Simulation summary

monoclinic Rb3NdTb2Se6 [C2/m, no. 12] was studied in r2SCAN+rVV10 shifted to the HSE06 gap (remark: 4f levels left out), where its onset of direct absorption at 1 per μm equals 3.35 eV, its calculated onset above band gap equals 0.68 eV, its onset of direct absorption at 10 per μm equals 3.46 eV, its direct absorption at 589 nm equals 0.00 per μm and its efficiency of an ideal solar cell 0.5 μm thick by direct absorption equals 1.6 %.
Within r2SCAN shifted to the HSE06 gap, trigonal SrVAsO6 [P-31c, no. 163] is found to have an onset of direct absorption at 1 per μm of 3.56 eV, a calculated onset above band gap of 0.41 eV, an onset of direct absorption at 10 per μm of 3.76 eV, a direct absorption at 589 nm of 0.00 per μm and an efficiency of an ideal solar cell 0.5 μm thick by direct absorption of 1.2 %.
TlAgBe2F6 [C2/c] was studied in r2SCAN shifted to the HSE06 gap, where its onset of direct absorption at 1 per μm equals 5.65 eV, its calculated onset above band gap equals 0.41 eV, its onset of direct absorption at 10 per μm equals 5.83 eV, its direct absorption at 589 nm equals 0.00 per μm and its efficiency of an ideal solar cell 0.5 μm thick by direct absorption equals 0.0 %.
Within r2SCAN shifted to the HSE06 gap + spin-orbit coupling, Cs2ThW3O12 [R-3m] is found to have an onset of direct absorption at 1 per μm of 3.92 eV, a calculated onset above band gap of 0.73 eV, an onset of direct absorption at 10 per μm of 4.44 eV, a direct absorption at 589 nm of 0.00 per μm and an efficiency of an ideal solar cell 0.5 μm thick by direct absorption of 0.3 %.
Within r2SCAN shifted to the HSE06 gap, monoclinic NpO2(SO4) [P21/c, no. 14] is found to have an onset of direct absorption at 1 per μm of 3.43 eV, a calculated onset above band gap of 0.03 eV, an onset of direct absorption at 10 per μm of 4.22 eV, a direct absorption at 589 nm of 0.00 per μm and an efficiency of an ideal solar cell 0.5 μm thick by direct absorption of 0.9 %.
monoclinic K2GeF8 [C2/m, no. 12] was studied in r2SCAN shifted to the HSE06 gap, where its onset of direct absorption at 1 per μm equals 5.85 eV, its calculated onset above band gap equals 0.03 eV, its onset of direct absorption at 10 per μm equals 5.88 eV, its direct absorption at 589 nm equals 0.00 per μm and its efficiency of an ideal solar cell 0.5 μm thick by direct absorption equals 0.0 %.
Within r2SCAN+rVV10 shifted to the HSE06 gap, CsRbThCl6 [P-31c] is found to have an onset of direct absorption at 1 per μm of 6.84 eV, a calculated onset above band gap of 0.22 eV, an onset of direct absorption at 10 per μm of 6.88 eV, a direct absorption at 589 nm of 0.00 per μm and an efficiency of an ideal solar cell 0.5 μm thick by direct absorption of 0.0 %.
monoclinic C12H4Cl4S4 [P21/c, no. 14] was studied in r2SCAN+rVV10 shifted to the HSE06 gap, where its onset of direct absorption at 1 per μm equals 3.22 eV, its calculated onset above band gap equals 0.07 eV, its onset of direct absorption at 10 per μm equals 3.64 eV, its direct absorption at 589 nm equals 0.00 per μm and its efficiency of an ideal solar cell 0.5 μm thick by direct absorption equals 2.3 %.